First-principles data

hexagonal Sn6V6Ho (P6/mmm); r2SCAN meta-GGA; V_zz(V) -5.96 ×10²¹ V/m²; electric field gradient asymmetry η at the vanadium nucleus 0.95; magnitude of the V quadrupole coupling constant 7.49 MHz; highest V NQR frequency 1.45 MHz
monoclinic AmBa2K3O6 (C2/m); r2SCAN meta-GGA; V_zz(Ba) 18.3 ×10²¹ V/m²; electric field gradient asymmetry η at the barium nucleus 0.13; magnitude of the Ba quadrupole coupling constant 105 MHz; highest Ba NQR frequency 52.4 MHz
orthorhombic Ga2Mo (Cmcm); r2SCAN meta-GGA; V_zz(Mo) 5.75 ×10²¹ V/m²; electric field gradient asymmetry η at the molybdenum nucleus 0.81; magnitude of the Mo quadrupole coupling constant 3.06 MHz; highest Mo NQR frequency 0.835 MHz
tetragonal Sn4AgCu3La2 (P-4m2); r2SCAN meta-GGA; V_zz(La) 4.10 ×10²¹ V/m²; electric field gradient asymmetry η at the lanthanum nucleus 0.05; magnitude of the La quadrupole coupling constant 20.4 MHz; highest La NQR frequency 4.38 MHz; V_zz(Ag) -2.44 ×10²¹ V/m²; electric field gradient asymmetry η at the silver nucleus 0.00
orthorhombic Sc2TeSe2 (Immm); r2SCAN+rVV10; V_zz(Se) 1.68 ×10²¹ V/m²; electric field gradient asymmetry η at the selenium nucleus 0.26
orthorhombic CsSCN (caesium thiocyanate) (Pnma); r2SCAN+rVV10; V_zz(Cs) -3.27 ×10²¹ V/m²; electric field gradient asymmetry η at the cesium nucleus 0.38; magnitude of the Cs quadrupole coupling constant 0.271 MHz; highest Cs NQR frequency 0.057 MHz; V_zz(C) -3.35 ×10²¹ V/m²; electric field gradient asymmetry η at the carbon nucleus 0.00
tetragonal C24H20O4PRe (I-4); r2SCAN+rVV10; V_zz(Re) -1.29 ×10²¹ V/m²; electric field gradient asymmetry η at the rhenium nucleus 0.00; magnitude of the Re quadrupole coupling constant 60.5 MHz; highest Re NQR frequency 18.1 MHz; V_zz(P) 0.059 ×10²¹ V/m²; electric field gradient asymmetry η at the phosphorus nucleus 0.00
orthorhombic SnGa2Ir2RhY3 (Amm2); r2SCAN meta-GGA; V_zz(Sn) -0.79 ×10²¹ V/m²; electric field gradient asymmetry η at the tin nucleus 0.50
Sc2NiSi3 (Fmmm); r2SCAN meta-GGA; V_zz(Ni) -1.02 ×10²¹ V/m²; electric field gradient asymmetry η at the nickel nucleus 0.01; magnitude of the Ni quadrupole coupling constant 3.99 MHz; highest Ni NQR frequency 1.99 MHz
trigonal PuCdBiO6 (P-31c); r2SCAN+U; V_zz(Bi) 6.71 ×10²¹ V/m²; electric field gradient asymmetry η at the bismuth nucleus 0.00; magnitude of the Bi quadrupole coupling constant 68.4 MHz; highest Bi NQR frequency 11.4 MHz; V_zz(Cd) 4.81 ×10²¹ V/m²; electric field gradient asymmetry η at the cadmium nucleus 0.00
monoclinic CrW3P8 (Cm); r2SCAN meta-GGA; V_zz(Cr) -1.70 ×10²¹ V/m²; electric field gradient asymmetry η at the chromium nucleus 0.85; magnitude of the Cr quadrupole coupling constant 6.17 MHz; highest Cr NQR frequency 3.44 MHz
tetragonal BiSr2As2 (P4/mbm); r2SCAN+rVV10; V_zz(Sr) -4.64 ×10²¹ V/m²; electric field gradient asymmetry η at the strontium nucleus 0.96; magnitude of the Sr quadrupole coupling constant 34.2 MHz; highest Sr NQR frequency 5.25 MHz; V_zz(Bi) -65.7 ×10²¹ V/m²; electric field gradient asymmetry η at the bismuth nucleus 0.00
tetragonal AuTa (P4/nmm); r2SCAN meta-GGA; V_zz(Ta) 3.32 ×10²¹ V/m²; electric field gradient asymmetry η at the tantalum nucleus 0.00; magnitude of the Ta quadrupole coupling constant 255 MHz; highest Ta NQR frequency 54.6 MHz
orthorhombic Cu10Ni2Y (Fmmm); r2SCAN meta-GGA; V_zz(Y) -1.45 ×10²¹ V/m²; electric field gradient asymmetry η at the yttrium nucleus 0.19; V_zz(Ni) -2.65 ×10²¹ V/m²; electric field gradient asymmetry η at the nickel nucleus 0.94; magnitude of the Ni quadrupole coupling constant 10.4 MHz; highest Ni NQR frequency 5.90 MHz
monoclinic C10H10FeN12O2 (P21/c); r2SCAN+rVV10; V_zz(Fe) 6.90 ×10²¹ V/m²; electric field gradient asymmetry η at the iron nucleus 0.56; V_zz(O) -12.6 ×10²¹ V/m²; electric field gradient asymmetry η at the oxygen nucleus 0.59; magnitude of the O quadrupole coupling constant 7.83 MHz; highest O NQR frequency 2.22 MHz
tetragonal Ga2AgCa3 (P4/mmm); r2SCAN meta-GGA; V_zz(Ga) -0.40 ×10²¹ V/m²; electric field gradient asymmetry η at the gallium nucleus 0.00; magnitude of the Ga quadrupole coupling constant 1.66 MHz; highest Ga NQR frequency 0.832 MHz
orthorhombic CdLi2SiO4 (Pnma); r2SCAN meta-GGA; V_zz(Li) 0.055 ×10²¹ V/m²; electric field gradient asymmetry η at the lithium nucleus 0.63; magnitude of the Li quadrupole coupling constant 0.053 MHz; highest Li NQR frequency 0.028 MHz; V_zz(Cd) -8.63 ×10²¹ V/m²; electric field gradient asymmetry η at the cadmium nucleus 0.61
BSeF (C2/m); r2SCAN+rVV10; V_zz(B) -0.67 ×10²¹ V/m²; electric field gradient asymmetry η at the boron nucleus 0.26; magnitude of the B quadrupole coupling constant 0.658 MHz; highest B NQR frequency 0.333 MHz; V_zz(Se) -13.2 ×10²¹ V/m²; electric field gradient asymmetry η at the selenium nucleus 0.75
rhombohedral La2SbTe (R-3m); r2SCAN+rVV10; V_zz(La) 0.31 ×10²¹ V/m²; electric field gradient asymmetry η at the lanthanum nucleus 0.00; magnitude of the La quadrupole coupling constant 1.52 MHz; highest La NQR frequency 0.326 MHz; V_zz(Sb) 1.51 ×10²¹ V/m²; electric field gradient asymmetry η at the antimony nucleus 0.00
monoclinic (H3O)Al(H5O2)F5·2H2O (Pc); r2SCAN+rVV10; V_zz(Al) 1.17 ×10²¹ V/m²; electric field gradient asymmetry η at the aluminum nucleus 0.14; magnitude of the Al quadrupole coupling constant 4.15 MHz; highest Al NQR frequency 1.24 MHz
triclinic C2H14F4O5SZr (P-1); r2SCAN+rVV10; V_zz(Zr) 5.49 ×10²¹ V/m²; electric field gradient asymmetry η at the zirconium nucleus 0.34; magnitude of the Zr quadrupole coupling constant 23.4 MHz; highest Zr NQR frequency 6.86 MHz; V_zz(S) -21.9 ×10²¹ V/m²; electric field gradient asymmetry η at the sulfur nucleus 0.56
tetragonal Cr4Mo5 (I4/mmm); r2SCAN meta-GGA; V_zz(Cr) -1.57 ×10²¹ V/m²; electric field gradient asymmetry η at the chromium nucleus 0.96; magnitude of the Cr quadrupole coupling constant 5.69 MHz; highest Cr NQR frequency 3.25 MHz
tetragonal Zn2AgPt (P4/mmm); r2SCAN meta-GGA; V_zz(Ag) 3.69 ×10²¹ V/m²; electric field gradient asymmetry η at the silver nucleus 0.00; V_zz(Zn) -1.41 ×10²¹ V/m²; electric field gradient asymmetry η at the zinc nucleus 0.00; magnitude of the Zn quadrupole coupling constant 4.15 MHz; highest Zn NQR frequency 1.25 MHz
Cu7Ag2Au2 (P-1); r2SCAN meta-GGA; V_zz(Ag) 2.31 ×10²¹ V/m²; electric field gradient asymmetry η at the silver nucleus 0.50
ScCoRuP2 (I-4m2); r2SCAN meta-GGA; V_zz(P) 3.35 ×10²¹ V/m²; electric field gradient asymmetry η at the phosphorus nucleus 0.47
tetragonal Ni2MoV (P4/mmm); r2SCAN meta-GGA; V_zz(V) 1.91 ×10²¹ V/m²; electric field gradient asymmetry η at the vanadium nucleus 0.00; magnitude of the V quadrupole coupling constant 2.41 MHz; highest V NQR frequency 0.516 MHz; V_zz(Mo) -0.97 ×10²¹ V/m²; electric field gradient asymmetry η at the molybdenum nucleus 0.00
rhombohedral UY3K4Se8 (R-3m); r2SCAN+rVV10; V_zz(Y) 1.22 ×10²¹ V/m²; electric field gradient asymmetry η at the yttrium nucleus 0.32
tetragonal Bi5Ba8As (I-4); r2SCAN+rVV10; V_zz(As) 3.43 ×10²¹ V/m²; electric field gradient asymmetry η at the arsenic nucleus 0.00; magnitude of the As quadrupole coupling constant 25.8 MHz; highest As NQR frequency 12.9 MHz
cubic MgRa2TeO6 (Fm-3m); r2SCAN meta-GGA; V_zz(Ra) 0.00 ×10²¹ V/m²; V_zz(Mg) 0.00 ×10²¹ V/m²; V_zz(Te) 0.00 ×10²¹ V/m²; V_zz(O) 12.5 ×10²¹ V/m²; electric field gradient asymmetry η at the oxygen nucleus 0.00; magnitude of the O quadrupole coupling constant 7.71 MHz
FeGe2 (C2/m); r2SCAN meta-GGA; V_zz(Fe) 2.22 ×10²¹ V/m²; electric field gradient asymmetry η at the iron nucleus 0.40
orthorhombic C5H3ClCuN2O2 (Pbcm); r2SCAN+rVV10; V_zz(Cl) 5.70 ×10²¹ V/m²; electric field gradient asymmetry η at the chlorine nucleus 0.39; magnitude of the Cl quadrupole coupling constant 11.3 MHz; highest Cl NQR frequency 5.77 MHz
orthorhombic dysprosium manganite; r2SCAN+U; V_zz(Mn) -0.98 ×10²¹ V/m²; electric field gradient asymmetry η at the manganese nucleus 0.50; magnitude of the Mn quadrupole coupling constant 7.83 MHz; highest Mn NQR frequency 2.25 MHz